Simulation summary

formula & system & functional & remark & result \\
\hline
amorphous MoO3 with an OH density of 4.1 nm⁻², as a model of native Mo oxide & reaction Hf(NMe2)4 → Hf(NMe2)3* + NMe2* (Hf(NMe2)4 = tetrakis(dimethylamido)hafnium) at a full inhibitor layer of pyridine (bound by pyridine → C5H4N* + H*; 2.0 per nm²), 1.46 nm² cell & optB88-vdW//r²SCAN+rVV10 & not checked against measurements; a structure isn't fully relaxed; a surface atom is drawn up, over an unknown barrier; one patch of a glass that a learned potential made & E(adsorbed products) − E(separated reactants) -2.01 eV \\
amorphous Si3N4 surface with 4.3 NH2 nm⁻² and 4.3 NH nm⁻² & reaction C2H2N3* + H2O → triazole + OH* at a full inhibitor layer of 1,2,4-triazole (bound by triazole + NH2* → C2H2N3* + NH3; 3.4 per nm²), 1.16 nm² cell & rev-vdW-DF2//r²SCAN+rVV10 & r2SCAN+rVV10 missed its lab check on layers' densities and losses; a higher saddle may lie on the way; a lower path may exist; its edge-sharing tetrahedra may be unusually reactive; one patch of a glass that a learned potential made; the slab has a lower form & activation energy E_a referenced to the adsorbed state 2.25 eV; transition-state level, with the zero of energy at the separated reactants 1.54 eV \\
clean (110) surface of tungsten & reaction Hf(MeCp)2Me(OMe) → Hf(MeCp)2(OMe)* + Me* (Hf(MeCp)2Me(OMe) = methoxo(methyl)bis(methylcyclopentadienyl)hafnium) at a full inhibitor layer of aniline (bound by aniline → C6H6N* + ½ H2; 2.7 per nm²), less one molecule per cell,, 1.48 nm² cell & optB88-vdW//r²SCAN+rVV10 & not checked against measurements; a lower path may exist; an unconfirmed saddle & transition-state level, with the zero of energy at the separated reactants -0.13 eV; activation energy E_a referenced to the adsorbed state 1.15 eV; E_TS(inhibited) − E_TS(uninhibited), each at its best site 2.28 eV \\
amorphous HfO2 film surface with an areal OH density of 6.7/nm² & reaction Hf(NMe2)4 → HfC8H24N4(H)* (in which the surface's O-H bond parts, with what it took from the surface in brackets; Hf(NMe2)4 = tetrakis(dimethylamido)hafnium) at a full inhibitor layer of butyl(dimethylamino)dimethylsilane (bound by SiMe2(nBu)(NMe2) + H* → SiC6H15* + C2H7N; 2.5 per nm²), less one molecule per cell,, 1.19 nm² cell, gas at 10 Pa & transition-state theory on rev-vdW-DF2//r²SCAN+rVV10 & not checked against measurements; one patch of a glass that a learned potential made; with estimated vibrations & log10 of the first-order rate constant for reaction of the adsorbed species, in s⁻¹, at 250 °C 12.1 \\
clean (111) surface of copper & reaction [C4H9S]* + Ru(EtCp)(dmpd) → dmpd* + [C4H9S]Ru(EtCp) (Ru(EtCp)(dmpd) = (2,4-dimethylpentadienyl)(ethylcyclopentadienyl)ruthenium) at a full inhibitor layer of butanethiol (bound by BuSH → C4H9S* + ½ H2; 6.1 per nm²), less one molecule per cell,, 1.48 nm² cell, gas at 10 Pa & transition-state theory on r²SCAN+rVV10 & not checked against measurements; an inhibitor lifts off the surface, over an unknown barrier; from a constrained structure, not a true saddle; its electronic state is in doubt; the final products' energy is unknown; with estimated vibrations & log10 of the net rate per site in s⁻¹ at 150 °C, ignoring competing reactions -53.7; log10 of the net rate per site in s⁻¹ at 250 °C, ignoring competing reactions -43.6; log10 of the net rate per site in s⁻¹ at 350 °C, ignoring competing reactions -36.7 \\
bare (100) face of TiN & reaction [C4H9S]* + TiI4 → I* + [C4H9S]TiI3* at a full inhibitor layer of butanethiol (bound by BuSH → C4H9S* + ½ H2; 5.6 per nm²), less one molecule per cell,, 1.78 nm² cell & r²SCAN+rVV10 & not checked against measurements; the reference layer relaxed to a lower form; the top is only an upper limit; the top may be a constrained point on the way into the layer; the top of the way in, as none of the reaction's own was located & transition-state level, with the zero of energy at the separated reactants 1.57 eV \\
clean NiSi(010) (Pnma setting, b the shortest axis) & reaction Ru(dmbd)(CO)3 → C9H9O3Ru* + H* (by C-H scission; Ru(dmbd)(CO)3 = tricarbonyl(2,3-dimethylbutadiene)ruthenium), 1.13 nm² cell, gas at 10 Pa & transition-state theory on optB88-vdW//r²SCAN+rVV10 & r2SCAN+rVV10 missed its lab check on sticking probabilities; a lower path may exist; a lower, reacted state exists; assumes that the H is carried off; includes a rearrangement of the surface; the slab has a lower form & log10 of the net rate per site in s⁻¹ at 150 °C, ignoring competing reactions 0.2; log10 of the net rate per site in s⁻¹ at 250 °C, ignoring competing reactions 2.5; log10 of the net rate per site in s⁻¹ at 350 °C, ignoring competing reactions 1.7; log10 of the net rate per site in s⁻¹ at 450 °C, ignoring competing reactions 1.1 \\
hydroxylated monoclinic ZrO2(-111), with 4.5 bridging OH per nm², carrying the product of O-H* + Ru(cymene)(chd) → O-Ru(cymene)(chd·H)* & H2 adsorbed, 1.33 nm² cell, gas at 10 Pa & transition-state theory on rev-vdW-DF2//r²SCAN+rVV10 & not checked against measurements & log10 of the equilibrium fractional coverage by the intact molecule at 250 °C, ignoring reactions -9.1 \\
α-cristobalite SiO2(101) with 4.9 OCH3 per nm² & tricarbonyl(trimethylenemethane)ruthenium adsorbed, 1.63 nm² cell & r²SCAN+rVV10 & not checked against measurements & molecular adsorption energy (negative if bound) -0.53 eV \\
clean (110) surface of molybdenum & reaction C4H9S* → C4H9* + S* at a full inhibitor layer of butanethiol (bound by BuSH → C4H9S* + ½ H2; 5.9 per nm²), 1.54 nm² cell & transition-state theory on rev-vdW-DF2//r²SCAN+rVV10 & r2SCAN+rVV10 missed its lab check on layers' densities and losses; a structure isn't fully relaxed; the loss may only thin the layer; the product can fall back, so it assumes a further step that takes 1 s; the products may lie far above their lowest places; with estimated vibrations & log10 of the net rate per site in s⁻¹ at 150 °C, ignoring competing reactions 3.4; log10 of the net rate per site in s⁻¹ at 250 °C, ignoring competing reactions 2.8; log10 of the net rate per site in s⁻¹ at 350 °C, ignoring competing reactions 2.3; log10 of the net rate per site in s⁻¹ at 450 °C, ignoring competing reactions 1.9 \\
amorphous WO3 with 4.1 × 10¹⁴ OH/cm² (model of W native oxide) & reaction [C4H9O3P]H* + MoO2Cl2 → [C4H9O3P]MoO2Cl* + HCl at a full inhibitor layer of butylphosphonic acid (bound by BuPO3H2 + OH* → PC4H10O3* + H2O; 1.4 per nm²), 1.46 nm² cell, gas at 10 Pa & transition-state theory on rev-vdW-DF2//r²SCAN+rVV10 & not checked against measurements; one patch of a glass that a learned potential made; with estimated vibrations & log10 of the net rate per site in s⁻¹ at 250 °C, ignoring competing reactions -0.6; log10 of the net rate per site in s⁻¹ at 400 °C, ignoring competing reactions -0.7; log10 of the net rate per site in s⁻¹ at 550 °C, ignoring competing reactions -0.7 \\
clean TiSi2(001) with the C54 structure & H2O adsorbed on a full inhibitor layer of butanethiol (bound by BuSH → C4H9S* + H*; 5.1 per nm²), 1.57 nm² cell, gas at 10 Pa & transition-state theory on optB88-vdW//r²SCAN+rVV10 & r2SCAN+rVV10 missed its lab check on layers' densities and losses; the slab has a lower form & log10 of the equilibrium fractional coverage by the intact molecule at 250 °C, ignoring reactions -9.2 \\
bare amorphous Al2O3 & bis(ethylcyclopentadienyl)ruthenium adsorbed on a full inhibitor layer of aniline (bound by aniline → C6H6N* + H*; 2.7 per nm²), less one molecule per cell,, 1.11 nm² cell & transition-state theory on optB88-vdW//r²SCAN+rVV10 & not checked against measurements; crowded by its periodic images; one patch of a glass that a learned potential made; with estimated vibrations & Arrhenius E_des for intact molecular desorption at 250 °C 1.56 eV; log10(k_des/s⁻¹) for molecular desorption at 150 °C -0.4; log10(k_des/s⁻¹) for molecular desorption at 250 °C 3.2; log10(k_des/s⁻¹) for molecular desorption at 350 °C 5.6 \\
disordered RuO2 layer on Ru(0001), with 3.8 OH per nm² (a model of ruthenium's native oxide) & dicarbonyl(cyclopentadienyl)(ethyl)ruthenium adsorbed, 1.57 nm² cell & RPBE//r²SCAN+rVV10 & not checked against measurements; its electronic state is in doubt; one patch of a glass that a learned potential made & molecular adsorption energy (negative if bound) 0.49 eV \\
bare cubic TaN(100), distorted & reaction [C6H5N]H* + Hf(NMe2)4 → [C6H5N]Hf(NMe2)3* + HNMe2 (Hf(NMe2)4 = tetrakis(dimethylamido)hafnium) at a full inhibitor layer of aniline (bound by aniline → C6H6N* + ½ H2; 3.9 per nm²), 1.54 nm² cell, gas at 10 Pa & transition-state theory on optB88-vdW//r²SCAN+rVV10 & not checked against measurements; from a constrained structure, not a true saddle; its electronic state is in doubt; the final products' energy is unknown; the ideal slab's distortion is peculiar to this cell; with estimated vibrations & log10 of the net rate per site in s⁻¹ at 150 °C, ignoring competing reactions -51.9; log10 of the net rate per site in s⁻¹ at 250 °C, ignoring competing reactions -43.7; log10 of the net rate per site in s⁻¹ at 350 °C, ignoring competing reactions -38.0 \\
clean (111) surface of platinum & reaction Ru(acac)3 → Ru(acac)2* + acac* (Ru(acac)3 = tris(acetylacetonato)ruthenium), 1.67 nm² cell & rev-vdW-DF2//r²SCAN+rVV10 & r2SCAN+rVV10 missed its lab check on barriers; a higher saddle may lie on the way; its electronic state is in doubt; the adsorbed molecule has a nearly broken bond; the saddle may be that of another motion & activation energy E_a referenced to the adsorbed state 0.89 eV \\
clean p(2×2)-reconstructed Si0.5Ge0.5(100) surface with asymmetric dimers & reaction Si3H8 → Si2H5* + SiH3*, 1.22 nm² cell, gas at 10 Pa & transition-state theory on rev-vdW-DF2//r²SCAN+rVV10 & this method missed its lab check on sticking probabilities; a lower path may exist; one random arrangement of the alloy; with estimated vibrations & log10 of the net rate per site in s⁻¹ at 150 °C, ignoring competing reactions -0.6; log10 of the net rate per site in s⁻¹ at 250 °C, ignoring competing reactions -0.8; log10 of the net rate per site in s⁻¹ at 350 °C, ignoring competing reactions -0.8; log10 of the net rate per site in s⁻¹ at 450 °C, ignoring competing reactions -0.9 \\
Ge(100) (2×1) reconstructed surface with every dimer atom capped by one H & reaction Ge-H* + aniline → Ge-NHPh* + H2, 1.28 nm² cell, gas at 10 Pa & transition-state theory on r²SCAN+rVV10 & this method missed its lab check on sticking probabilities; a lower path may exist; with estimated vibrations & log10 of the net rate per site in s⁻¹ at 150 °C, ignoring competing reactions -20.0; log10 of the net rate per site in s⁻¹ at 250 °C, ignoring competing reactions -16.3; log10 of the net rate per site in s⁻¹ at 350 °C, ignoring competing reactions -13.8; log10 of the net rate per site in s⁻¹ at 450 °C, ignoring competing reactions -11.9 \\
bare Ru(0001) & reaction [C4H9S]* + AlH3(NMe3) → H* + [C4H9S]AlH2(NMe3)* (AlH3(NMe3) = trihydrido(trimethylamine)aluminium) at a full inhibitor layer of butanethiol (bound by BuSH → C4H9S* + ½ H2; 5.7 per nm²), less one molecule per cell,, 1.57 nm² cell, gas at 10 Pa & transition-state theory on r²SCAN+rVV10 & not checked against measurements; a higher saddle may lie on the way; an upper limit; other bonds change too; with estimated vibrations & log10 of the net rate per site in s⁻¹ at 150 °C, ignoring competing reactions 4.4; log10 of the net rate per site in s⁻¹ at 250 °C, ignoring competing reactions 4.4; log10 of the net rate per site in s⁻¹ at 350 °C, ignoring competing reactions 4.3 \\
hydroxylated hexagonal La2O3(0001), with 10.0 OH per nm² & reaction HfCl4 → HfCl3* + Cl* at a full inhibitor layer of aniline (bound by aniline + OH* → C6H6N* + H2O; 3.3 per nm²), 1.20 nm² cell, gas at 10 Pa & transition-state theory on rev-vdW-DF2//r²SCAN+rVV10 & not checked against measurements; from a constrained structure, not a true saddle; other bonds change too; the slab has a lower form; the surface has many forms, and lower ones may exist; the top may be a constrained point on the way into the layer; with estimated vibrations & log10 of the first-order rate constant for reaction of the adsorbed species, in s⁻¹, at 250 °C 5.7 \\
Si(100)-(2×1), with one H on each dimer atom, carrying the product of RuO4 → RuO3* + O* (with further changes of bonds, opening one of the surface's Si-Si bonds, with one of its O inserted into a bond of the surface) & reaction RuO(μ-O)2* + H2 → RuH(OH)(μ-O)2*, 1.18 nm² cell & HSE06-D3(BJ)//r²SCAN+rVV10 & not checked against measurements; its electronic state is in doubt; the precursor's own reaction is doubtful; the reference surface relaxed to a lower form; the surface rearranged as it relaxed & activation energy E_a referenced to the adsorbed state 0.16 eV; transition-state level, with the zero of energy at the separated reactants 0.06 eV; largest on-path barrier, referenced to a local minimum along the path 1.14 eV \\